Calculated properties

magnesium aluminium oxide (MgAl2O4) [Fd-3m], spinel, (111)[11-2] shear, all other stress components relaxed by r2SCAN -> initial shear modulus 78 GPa
tantalum(III) nitride (TaN) [P-62m], ε phase, (01-10)[2-1-10] shear, other stress components relaxed by r2SCAN -> initial shear modulus 173 GPa
cobalt monoaluminide (CoAl) [Pm-3m], pure shear stress on the (001) plane in the [100] direction by r2SCAN -> initial shear modulus 165 GPa